Computed values

Compound  Case  Functional  Remark  Result
reaction Ru(chd)* → Ru(cyclo[CH2CHCHCHCHCH])* + H* on Ru(10-15) precovered with 13.3 O per nm²  1.35 nm² cell, chd: 1,3-cyclohexadiene  rev-vdW-DF2  the barrier may be too high, as the path starts above the reactants' lowest state; the search may have missed a lower arrangement of the layer; the barrier may be too low, as DFT didn't follow the whole path  C-H distance in the transition state (breaking bond) 1.60 Å; magnitude of the transition state's imaginary frequency (rigid slab) 517 cm-1; net Bader charge on the adsorbate in the transition state 1.27 e; zero-point correction to the forward barrier -0.12 eV
H elimination from adsorbed cyclo[CH2CH2CH2CH2CH2] to adsorbed cyclo[CH2CH2CH2CH2CH] plus adsorbed H on the Al-terminated NiAl(100) surface  -  rev-vdW-DF2  -  C-H distance in the transition state (breaking bond) 1.50 Å; magnitude of the transition state's imaginary frequency (rigid slab) 1209 cm-1; net Bader charge on the adsorbate in the transition state -0.83 e; zero-point correction to the forward barrier -0.16 eV
CH2NC(a) → CHNC(a) + H(a) on RuAl(110)-Al/Ru  -  rev-vdW-DF2  the barrier may be far too high, as the path may not begin at the reactant's lowest pose  C-H distance in the transition state (breaking bond) 1.46 Å; magnitude of the transition state's imaginary frequency (rigid slab) 750 cm-1; net Bader charge on the adsorbate in the transition state -0.76 e; zero-point correction to the forward barrier -0.14 eV
HCHO* → HCO* + H* on the Si-terminated Mo5Si3(110) surface  -  rev-vdW-DF2  -  C-H distance in the transition state (breaking bond) 1.68 Å; magnitude of the transition state's imaginary frequency (rigid slab) 939 cm-1; net Bader charge on the adsorbate in the transition state -1.68 e; zero-point correction to the forward barrier -0.17 eV
decomposition of N(CH3)2* to CH3NCH2* + H* over silicon-terminated Mo3Si(110) with preadsorbed carbon (8.9 atoms/nm²)  supercell area of 1.35 nm²  rev-vdW-DF2  the barrier may be too high, as the path starts above the reactants' lowest state; the surface itself rearranges; the layer rearranges into a higher form than its reference, and a lower one may exist; may include a further rebuilding of the surface  C-H distance in the transition state (breaking bond) 1.66 Å; magnitude of the transition state's imaginary frequency (rigid slab) 787 cm-1; net Bader charge on the adsorbate in the transition state -0.93 e; zero-point correction to the forward barrier -0.16 eV
Pt(CH3)2(CO)2* → Pt(CH2)(CH3)(CO)2* + H* on Si-terminated PtSi(011) (b < a < c) with 15.8 Si nm⁻² preadsorbed  supercell area of 1.58 nm²  rev-vdW-DF2  the surface itself rearranges; the search may have missed a lower arrangement of the layer; a lower path, on which other bonds change too, may exist  C-H distance in the transition state (breaking bond) 1.46 Å; magnitude of the transition state's imaginary frequency (rigid slab) 1181 cm-1; net Bader charge on the adsorbate in the transition state -0.60 e; zero-point correction to the forward barrier -0.18 eV
the reaction Zr(C2H5)Cl3* → Zr(C2H4)Cl3* + H* on Al-terminated D023-ZrAl3(110)  -  rev-vdW-DF2  the barrier may be too low, as DFT didn't follow the whole path  C-H distance in the transition state (breaking bond) 1.56 Å; magnitude of the transition state's imaginary frequency (rigid slab) 608 cm-1; net Bader charge on the adsorbate in the transition state -1.31 e; zero-point correction to the forward barrier -0.12 eV
reaction Ir(CH2CHCH2)* + O* → Ir(CH2CHCH)* + OH* on the Ir(100) surface  -  rev-vdW-DF2  -  C-H distance in the transition state (breaking bond) 1.42 Å; H-O distance in the transition state (forming bond) 1.19 Å; magnitude of the transition state's imaginary frequency (rigid slab) 1279 cm-1; net Bader charge on the adsorbate in the transition state -0.69 e; zero-point correction to the forward barrier -0.17 eV
the reaction Ta(CH3)3Cl2* → Ta(CH2)(CH3)2Cl2* + H* on Al-terminated Al3Ta(110) precovered with 17.2 H per nm²  1.4 nm² cell  rev-vdW-DF2  the surface itself rearranges; the layer rearranges into a higher form than its reference, and a lower one may exist; the search may have missed a lower arrangement of the layer; may include a further rebuilding of the surface; a lower path may have been missed  C-H distance in the transition state (breaking bond) 1.63 Å; magnitude of the transition state's imaginary frequency (rigid slab) 1217 cm-1; net Bader charge on the adsorbate in the transition state -1.04 e; zero-point correction to the forward barrier -0.13 eV
reaction CH2CH(CH)O* + O* → CHCH(CH)O* + OH* on the Rh(100) surface  -  rev-vdW-DF2  -  C-H distance in the transition state (breaking bond) 1.44 Å; H-O distance in the transition state (forming bond) 1.24 Å; magnitude of the transition state's imaginary frequency (rigid slab) 1598 cm-1; net Bader charge on the adsorbate in the transition state -1.27 e; zero-point correction to the forward barrier -0.15 eV
CH2N* dissociating to HCN* + H* on Al/Cu-terminated η2-CuAl(001) (b < c < a)  -  rev-vdW-DF2  -  C-H distance in the transition state (breaking bond) 1.53 Å; magnitude of the transition state's imaginary frequency (rigid slab) 805 cm-1; net Bader charge on the adsorbate in the transition state -1.70 e; zero-point correction to the forward barrier -0.20 eV
reaction MoCp2Cl2* → Mo(cyclo[CCHCHCHCH])CpCl2* + H* on Mo(110) precovered with 24.0 B per nm²  supercell area of 1.75 nm²  rev-vdW-DF2  the barrier may be too high, as the path starts above the reactants' lowest state; the search may have missed a lower arrangement of the layer; further bonds break past the saddle  C-H distance in the transition state (breaking bond) 1.38 Å; magnitude of the transition state's imaginary frequency (rigid slab) 140 cm-1; net Bader charge on the adsorbate in the transition state -0.48 e; zero-point correction to the forward barrier -0.16 eV